First-principles data

With PET-OMat-S (machine-learned potential), we obtain for Mn₂STe (space group Pm, No. 6) (remark: doubtful: it relaxed to a cell whose proportions differ from the given one's by over 8%) a ΔE_f of -0.25 eV atom⁻¹.
With rev-vdW-DF2, we obtain for NbVSe₄ (space group P-6m2, No. 187) a ΔE_f of -0.79 eV atom⁻¹.